DFT results

[r²SCAN] Pb₃S₅Sn₂ (space group C2/m): cell parameter a = 13.21 Å, length of lattice vector b = 5.911 Å, cell parameter along the c axis = 9.347 Å, theoretical density = 6.550 g cm⁻³, mean NN distance = 2.907 Å, conventional unit cell angle β = 134.9 °
[LDA] ordered Ta₀.₅Nb₀.₅N (space group Imm2): average volume per atom = 10.6 A^3/atom
[r²SCAN] VNbO4 (space group Cmmm), at 10 GPa: density of states within about 0.2 eV of the Fermi energy = 0.389 states/eV per atom, electron spin polarization in an energy window around E_F = 92.05 %, maximum spin magnetic moment on a single atom = 1.721 μB
[LDA] FeMnNi₅Pt (space group Amm2): density of states within about 0.4 eV of the Fermi energy = 0.978 states/eV per atom, electron spin polarization in an energy window around E_F = -16.16 %, maximum spin magnetic moment on a single atom = 3.188 μB
[RPBE] InN₆Sc₂Y₃ (space group Cm), +3% shear strain between [100] and [010]: directional harmonic mean hole mass ⟨1/m_h*⟩⁻¹ = 0.694 m_0
[GGA-PBEsol] Hf3Nb2S10 (space group I4/mmm): average volume per atom = 18.7 A^3/atom
[GGA-PBE] barium germanate (space group R32) (remark: doubtful): directional harmonic mean hole mass ⟨1/m_h*⟩⁻¹ = 2.128 m_0
[rigid-ion Morse (force field)] ordered Zr₀.₅Ti₀.₅O₂ (space group C2/m), -0.5% biaxial strain in the (001) plane: strain energy = 0.746 meV atom⁻¹, average in-plane stress (σ_xx + σ_yy)/2 (tensile > 0) = -1.867 GPa